Calculated properties

Q: What does PBEsol give for orthorhombic Ga5InBa4Si2 [Imm2]?
A: The bulk modulus B is 44 GPa.

Q: What does rVV10 give for monoclinic AuPS2 [Pm]?
A: The bulk modulus B is 30 GPa.

Q: What does PBEsol give for cubic GaCuYMg [F-43m]?
A: The bulk modulus B is 74 GPa.

Task: estimate the r2SCAN result for monoclinic BaTeF6 [C2/m].
Answer: bulk modulus B 10 GPa

Task: estimate the PBEsol result for tetragonal Al2PtNb [P4/mmm].
Answer: bulk modulus B 176 GPa

Task: estimate the MACE-MPA-0 (machine-learned potential) result for monoclinic B2Si3GeP2 [C2].
Answer: bulk modulus B 113 GPa

Task: estimate the PBEsol result for LiBa2AgBi2 [P-6m2].
Answer: bulk modulus B 35 GPa

Task: estimate the PBEsol result for Mn2FeNi9 [P-3m1].
Answer: bulk modulus B 210 GPa

Q: What does PET-OMat-S (machine-learned potential) give for tetragonal AuPtNb2 [P4/mmm]?
A: The bulk modulus B is 195 GPa.

Task: estimate the PBEsol result for Cu2HfS3 [C2/m].
Answer: bulk modulus B 62 GPa

Task: estimate the PBEsol result for tetragonal W2Ti2C3 [I4/mmm].
Answer: bulk modulus B 278 GPa

Q: What does MACE-MPA-0 (machine-learned potential) give for LaYGaAl [Amm2]?
A: The bulk modulus B is 42 GPa.